First-principles data

m-HfO$_{2}$, P at the O position (P$_{\mathrm{O}}$), Wyckoff position 4e, coordinated by 3 Hf and 1 O at an average distance of 2.19 Å by DD-RSH-CAM → P–Hf nearest-neighbour bond length for charge -3 2.38 Å, phosphorus displacement from the lattice site in the -3 charge state 1.29 Å
VN in P-6m2, In migration by the vacancy mechanism, starting from In on N's site and a vacancy of N, whose lowest pair has In moved to V's site, rich limits set by the pure elements or spontaneous vacancies, ignoring other compounds by optB86b-vdW on r²SCAN geometries (remark: the same calculation in r2SCAN missed its lab check; a structure wasn't relaxed in its final electronic state; an upper bound; diffusion in real samples may be far faster) → activation energy of diffusion with equilibrium vacancies, V-rich 3.54 eV, activation energy of diffusion with equilibrium vacancies, N-rich 6.28 eV
the reactant complex of the gas-phase protolysis Al(CH3)2(NH2) + NH3 → Al(CH3)(NH2)2 + CH4, singlet by ωB97X-D3(BJ) → hydrogen–carbon distance for the bond that the reaction forms 3.21 Å, MBO(H–C) for the bond formed during the reaction 0.00
bare Rh(111), band of the symmetric N-H stretch of NH2 bonded to two Rh (2 modes per cell) at the reacting site after the step N2H4 → NH2* + NH2* (N2H4 dissociates at its N-N bond), 1.0 nm² cell by r²SCAN+rVV10 (remark: the product may have lower forms) → average length of the bonds undergoing the stretching vibration 1.017 Å, k$_{∥}$ (Cartesian, interatomic, along the bond) 39.6 eV/Å²
B at the bcc W Σ5 (210)[001] symmetric tilt GB, one impurity atom per 0.90 nm² by r2SCAN meta-GGA (remark: only its sign was checked against measurements; may depend strongly on the coverage; the fracture surfaces are metastable) → solute-induced change in the work of separation per solute atom in the Rice-Wang model, solute staying where cleavage leaves it (negative = embrittling) 0.51 eV, segregation-induced change in ideal work of fracture per unit area, solute staying at its as-cleaved site 0.09 J m-2
SiO$_{2}$(101) surface (α-cristobalite) bearing 4.9 OH/nm² as single silanols, reaction O-Sb(OEt)2* + Se(SiMe3)2 → O-Sb(OEt)(Se(SiMe3))* + SiMe3(OEt) (ligand swap with a co-reactant; following O-H* + Sb(OEt)3 → O-Sb(OEt)2* + EtOH; the grafted Sb is bonded to one O of the surface), lateral cell area of 1.63 nm² by r²SCAN+rVV10 (remark: not checked against measurements) → activation energy from the adsorbed state 0.93 eV, E$_{TS}$ relative to separated reactants 0.17 eV, reverse activation energy from the adsorbed products 0.76 eV
SiH$_{3}$* on Mo$_{3}$Si(110) (Si-terminated) with 6.7 I per nm² pre-adsorbed, lateral cell area: 1.35 nm² by rev-vdW-DF2 → net QTAIM charge on the adsorbate 0.04 e, ΔWF on adsorption 0.09 eV, highest-frequency harmonic mode of the adsorbate 2228 cm^-1
α-Al$_{2}$O$_{3}$ in R-3c, Au at the Al position (Au$_{\mathrm{Al}}$), charge 0, spin 1, about C3 symmetry, nucleus: O with 3 Al at 1.82 to 1.95 Å and 1 Au at 2.06 Å, 2.06 Å from the atom with the most spin, mean of 3 alike by HSE06 hybrid DFT → net p-electron spin within the atom's projector augmented-wave sphere 0.138 electrons